DFT results

## Si3C in P3m1, +2.4% biaxial strain in the (0001) plane
r²SCAN results
electronic density of states near the Fermi level (within about 0.4 eV): 0.124 states/eV per atom
elastic strain energy: 12.94 meV atom⁻¹
half-trace of the in-plane stress tensor (compression negative): 5.601 GPa

## ZrCoSi4 (zirconium cobalt silicide) in Amm2
PET-OMat-S (machine-learned potential) results
ΔHf: -0.3 eV/atom

## InAlSeTe2 in R3m
rVV10 results
ΔHf: -0.3 eV/atom

## Li-Ag-Pb compound LiAg5Pb2 in Pm
PBEsol results
Pb-site bond length averaged over the 12 nearest neighbours: 3.003 Å

## LaPTe3 in P21/m
MACE-MPA-0 (machine-learned potential) results
remark: doubtful: it relaxed to a cell whose proportions differ from the given one's by over 8%
volume: 30 Å^3/atom

## TiSnO4 in Pnc2, -2.4% uniaxial strain along [010]
PBE results
unit-cell edge length a: 5.144 Å
lattice constant b: 4.587 Å
c-axis lattice parameter: 5.813 Å
calculated density: 5.583 g/cc
average nearest-neighbor distance ⟨dNN⟩: 1.925 Å
shortest O nearest-neighbour distance: 1.851 Å

## ordered Zn0.8Cd0.2S in I-4m2
SevenNet-0 (machine-learned potential) results
minimum optical phonon frequency ω_min at the Γ point (imaginary modes negative): 53.88 1/cm

## ordered Ta0.5Nb0.5N in P-6
r²SCAN+rVV10+SOC results
theoretical electronic band gap: 0.0 eV